Calculated properties

- Cd2ZnS3 (P3m1): DFT (PBE) length of lattice vector a 4.063 Å, cell parameter along the c axis 10.04 Å, D_calc 4.472 g/cm^3, average nearest-neighbour interatomic distance 2.456 Å, minimum distance between any two atoms 2.348 Å
- TeMoO6 (P4cc): DFT (PBEsol) formation energy -1.37 eV per atom
- B2 Lu1 O6 Ti1 (#148): DFT (PBEsol) (remark: doubtful) density of states within about 0.4 eV of the Fermi energy 0.335 states/eV per atom, spin polarization near EF 99.10 %
- As2 Cd1 Mg2 (#115): TPSS density of states within about 0.4 eV of the Fermi energy 0.141 states/eV per atom